Simulation summary

[PBEsol] Ru3Ti2LiSi3 (Amm2): enthalpy of formation = -0.74 eV atom⁻¹
[PBE] Ga3Lu (Pm-3m): calculated density = 8.52 g cm⁻³, energy relative to competing phases = -50 meV atom⁻¹, atomisation energy per atom = 3.48 eV atom⁻¹, density of states at the Fermi energy = 0.43 per eV per atom